DFT results

Calculations on Hg3ZnSe2Te2 [R3m, #160] with DFT (r2SCAN) yield an energy of formation of -0.30 eV/atom. With DFT-PBEsol, we obtain for Pd12NiSn3 [P4/mmm, #123] an energy of formation of -0.38 eV/atom. With PET-OMat-S (machine-learned potential), we obtain for La4PdPtAl2 [Pmm2, #25] an energy of formation of -0.66 eV/atom. With DFT-PBEsol, we obtain for Y5TiZn6 [Immm, #71] an energy of formation of -0.29 eV/atom. With PET-MAD-S 1.6 (machine-learned potential), we obtain for ZrTiGe2Se2 [P4mm] an energy of formation of -1.02 eV/atom. With DFT-PBEsol, we obtain for Ag2AlGaSe4 [I-4] an energy of formation of -0.49 eV/atom. Calculations on AlIrNiGa [F-43m, #216] with DFT (r2SCAN) yield an energy of formation of -0.62 eV/atom. With mBEEF, we obtain for Sc6MnAs2 [P-62m, #189] (remark: doubtful: it includes the strain energy of another functional's geometry) an energy of formation of -0.66 eV/atom. With DFT-PBEsol, we obtain for Mg2GaAl2 [P2/m, #10] an energy of formation of -0.03 eV/atom. With DFT-PBEsol, we obtain for CsLiCdF6 [P-31c, #163] an energy of formation of -1.92 eV/atom. With DFT (LDA), we obtain for Cd4S2SeTe [P3m1, #156] an energy of formation of -0.54 eV/atom. With RPA@PBEsol, we obtain for Fe5Pb [P-3m1, #164] (FM ordering) (remark: doubtful: it includes the strain energy of another functional's geometry) an energy of formation of 0.22 eV/atom. With MACE-MPA-0 (machine-learned potential), we obtain for YbZn2P2 [P-3m1, #164] an energy of formation of -0.76 eV/atom. Calculations on CHN [I4mm] with r2SCAN+D3(BJ) yield an energy of formation of 0.28 eV/atom. Calculations on Ta7Si [I4/mmm, #139] with DFT-PBEsol yield an energy of formation of -0.05 eV/atom. With AM05, we obtain for ZrW3Si2 [Fmm2] (remark: doubtful: it includes the strain energy of another functional's geometry) an energy of formation of -0.33 eV/atom. Calculations on PbHfO3 [P4mm] with SevenNet-l3i5 (machine-learned potential) yield an energy of formation of -2.57 eV/atom. Calculations on V3IrN [Pm-3m] with DFT (r2SCAN) yield an energy of formation of -0.84 eV/atom. With MACE-MPA-0 (machine-learned potential), we obtain for SbGa2NAs2 [Imm2] an energy of formation of 0.04 eV/atom. With MACE-MPA-0 (machine-learned potential), we obtain for CoCuAl [Imma] an energy of formation of 0.06 eV/atom. With r2SCAN+D3(BJ), we obtain for C2MgN2Se2 [P21/c, #14] an energy of formation of -0.12 eV/atom. Calculations on IrMgIn3 [Pm-3m, #221] with PET-OMat-S (machine-learned potential) yield an energy of formation of 0.02 eV/atom. With DFT-PBEsol, we obtain for VCu3 [Pmmn, #59] an energy of formation of 0.14 eV/atom. With r2SCAN+rVV10, we obtain for PtSeBr [C2/m, #12] an energy of formation of -0.43 eV/atom.